We ran r2SCAN on MgNi3Cu2 in R3m and found that its atomic volume is 12.2 Å³ per atom. We ran r2SCAN on the (111) Er4WN4 surface in P4/nmm and found that its surface energy per unit area is 1.50 J/m^2. When a neutral vacant O site in Ag3BiAl4O12 in Im-3 (at the O-rich extreme) is calculated with r2SCAN, the formation energy E_f is 2.41 eV. We ran r2SCAN on BiRh4Te7 in R3 and found that its shear modulus μ is 56 GPa and its Young's modulus of elasticity is 141 GPa.